According to rVV10, TiTaSn (space group I4/mmm, #139) (remark: without LO-TO splitting) has a highest phonon wavenumber at q = 0 (without LO–TO splitting) of 251 cm-1.
According to hybrid DFT (HSE06), a neutral vacant N site (VN) (site 3 of 3) in Sc5AlN6 (space group P-3m1, #164) (48-atom supercell, elemental reference states) (remark: doubtful: it includes the strain energy of another functional's geometry) has an E_form of 4.0 eV.